HSE06 on r2SCAN geometries gives an In atom (bonded to 5 O at 2.02 to 2.54 Å) in In-Ga-Zn oxide (amorphous, 3:2:1 metal atomic ratio) (defect-free, melt-quenched sample 2) (remark: such values missed their lab check, which had only other elements; a learned potential made the glass) a C_Q(¹¹⁵In) of 253 MHz.
r²SCAN gives an In atom (bonded to 5 O and 1 H; to 6 O without the defect; 2.17 Å from the defect) at an O vacancy holding one H (charge +1; as H on metal; the missing O was bonded to 4 In; nearest metals In at 2.2 Å, In at 2.2 Å, In at 2.4 Å, In at 2.6 Å and In at 3.6 Å) in amorphous In2O3 (remark: such values missed their lab check, which had only other elements; a learned potential made the glass; includes a lasting rearrangement of the glass) a C_Q(¹¹⁵In) of 251 MHz and an EFG asymmetry parameter η of 0.56.
HSE06 on r2SCAN geometries predicts that an In atom (bonded to 6 O; 3.10 Å from the defect) at interstitial H (charge -1; as H on metal; nearest metals In at 1.9 Å, Zn at 2.1 Å, Ga at 2.1 Å, Zn at 2.3 Å and In at 3.1 Å) in amorphous InGaZnO$_{4}$ (remark: such values missed their lab check, which had only other elements; a learned potential made the glass; usually not the lowest form at this charge) has a C_Q(¹¹⁵In) of 160 MHz.
HSE06 on r2SCAN geometries gives an In atom (bonded to 6 O; 2.04 Å from the defect) at an O vacancy (charge +2; the missing O was bonded to 1 In and 3 Ga; nearest metals In at 2.0 Å, Ga at 2.3 Å, Ga at 2.5 Å, Ga at 2.6 Å and Ga at 2.9 Å) in amorphous In-Ga oxide (In:Ga = 1:1) (remark: such values missed their lab check, which had only other elements; a learned potential made the glass) a C_Q(¹¹⁵In) of -224 MHz.
LAK on r2SCAN geometries predicts that an In atom (bonded to 4 O; to 5 O without the defect; 2.69 Å from the defect) at an O vacancy holding two H (charge +2; as one H on metal and a hydroxyl; the missing O was bonded to 1 In, 1 Ga and 1 Zn; nearest metals Ga at 2.1 Å, Zn at 2.5 Å, In at 2.7 Å, Zn at 3.3 Å and Ga at 3.5 Å) in amorphous In-Ga-Zn oxide (In:Ga:Zn = 1:3:6) (remark: such values missed their lab check, which had only other elements; a learned potential made the glass) has a C_Q(¹¹⁵In) of 628 MHz.
r²SCAN gives an In atom (bonded to 5 O; 3.55 Å from the defect) at interstitial H (charge -1; as H on metal; nearest metals Zn at 1.6 Å, Zn at 1.7 Å, Zn at 2.7 Å, Zn at 2.7 Å and Zn at 2.8 Å) in amorphous In-Zn-O with In:Zn = 1:5 (remark: such values missed their lab check, which had only other elements; a learned potential made the glass; usually not the lowest form at this charge) a C_Q(¹¹⁵In) of 198 MHz and an EFG asymmetry parameter η of 0.74.
HSE06 on r2SCAN geometries gives an In atom (bonded to 6 O; 3.87 Å from the defect) at interstitial H (charge -1; as H on metal; nearest metals Zn at 1.7 Å, In at 1.9 Å, Zn at 3.2 Å, Ga at 3.3 Å and Ga at 3.3 Å) in In-Ga-Zn oxide (amorphous, 1:1:2 metal atomic ratio) (remark: such values missed their lab check, which had only other elements; a learned potential made the glass; usually not the lowest form at this charge) a C_Q(¹¹⁵In) of 353 MHz.
r²SCAN gives an In atom (bonded to 6 O; 3.86 Å from the defect) at an O vacancy holding two H (charge +2; as one H on metal and a hydroxyl; the missing O was bonded to 2 In and 2 Ga; nearest metals Ga at 1.8 Å, Ga at 2.2 Å, In at 2.4 Å, In at 2.5 Å and Zn at 3.5 Å) in In-Ga-Zn oxide (amorphous, 4:2:3 metal atomic ratio) (remark: such values missed their lab check, which had only other elements; a learned potential made the glass) a C_Q(¹¹⁵In) of -237 MHz and an EFG asymmetry parameter η of 0.35.
HSE06 on r2SCAN geometries gives an In atom (neighbours O at 2.06, 2.09, 2.15, 2.17 and 2.19 Å; nearest metal Zn at 2.98 Å; 2.52 Å from the defect) at interstitial H (charge +1; as a hydroxyl; nearest metals In at 2.5 Å, In at 2.7 Å, In at 2.7 Å, Zn at 2.8 Å and Zn at 3.0 Å) in In-Ga-Zn oxide (amorphous, 5:1:6 metal atomic ratio) (remark: such values missed their lab check, which had only other elements; a learned potential made the glass) a C_Q(¹¹⁵In) of 296 MHz and an EFG asymmetry parameter η of 0.29.
r²SCAN predicts that an In atom (bonded to 6 O; 2.89 Å from the defect) at interstitial H (charge +1; as a hydroxyl; nearest metals In at 2.4 Å, In at 2.8 Å, Zn at 2.8 Å, In at 2.8 Å and In at 2.9 Å) in amorphous In-Ga-Zn oxide (In:Ga:Zn = 3:1:1) (remark: such values missed their lab check, which had only other elements; a learned potential made the glass) has a C_Q(¹¹⁵In) of 164 MHz and an EFG asymmetry parameter η of 0.70.
r²SCAN predicts that an In atom (bonded to 6 O; 3.35 Å from the defect) at interstitial H (charge +1; as a hydroxyl; nearest metals Zn at 2.2 Å, Ga at 2.5 Å, In at 2.6 Å, In at 2.9 Å and In at 2.9 Å) in In-Ga-Zn oxide (amorphous, 3:1:2 metal atomic ratio) (remark: such values missed their lab check, which had only other elements; a learned potential made the glass) has a C_Q(¹¹⁵In) of -70 MHz and an EFG asymmetry parameter η of 0.74.
r2SCAN with semicore states predicts that an In atom (bonded to 6 O at 2.07 to 2.64 Å) in amorphous In-Ga-Zn oxide (In:Ga:Zn = 2:1:2) (defect-free, quenched sample 4) (remark: such values missed their lab check, which had only other elements; a learned potential made the glass) has a C_Q(¹¹⁵In) of 174 MHz.
HSE06 on r2SCAN geometries predicts that an In atom (bonded to 6 O; 3.81 Å from the defect) at an O vacancy holding one H (charge -1; as H on metal; the missing O was bonded to 1 In and 3 Ga; nearest metals Ga at 1.8 Å, Ga at 2.2 Å, In at 2.2 Å, Ga at 2.4 Å and Ga at 3.0 Å) in In-Ga-Zn oxide (amorphous, 1:3:2 metal atomic ratio) (remark: such values missed their lab check, which had only other elements; a learned potential made the glass; metals trap two of the electrons, and in HSE06 such forms are almost never as stable as charge +1; includes a lasting rearrangement of the glass; the sign means little, as η is near 1) has a C_Q(¹¹⁵In) of -183 MHz.
HSE06 on r2SCAN geometries gives an In atom (bonded to 6 O; 3.94 Å from the defect) at an O vacancy holding one H (charge -1; as H on metal; the missing O was bonded to 1 Ga and 2 Zn; nearest metals Zn at 2.0 Å, Zn at 2.0 Å, Ga at 2.1 Å, In at 2.6 Å and Ga at 3.3 Å) in amorphous In-Ga-Zn oxide (In:Ga:Zn = 5:1:3) (remark: such values missed their lab check, which had only other elements; a learned potential made the glass; metals trap two of the electrons, and in HSE06 such forms are almost never as stable as charge +1) a C_Q(¹¹⁵In) of 152 MHz.
r2SCAN with semicore states gives an In atom (bonded to 6 O at 2.10 to 2.45 Å) in amorphous In-Ga-O with In:Ga = 2:1 (defect-free, melt-quenched sample 2) (remark: such values missed their lab check, which had only other elements; a learned potential made the glass) a C_Q(¹¹⁵In) of -193 MHz.
LAK on r2SCAN geometries gives an In atom (bonded to 5 O at 2.06 to 2.35 Å) in In-Ga-Zn oxide (amorphous, 2:1:1 metal atomic ratio) (defect-free, melt-quenched sample 4) (remark: such values missed their lab check, which had only other elements; a learned potential made the glass) a C_Q(¹¹⁵In) of -283 MHz.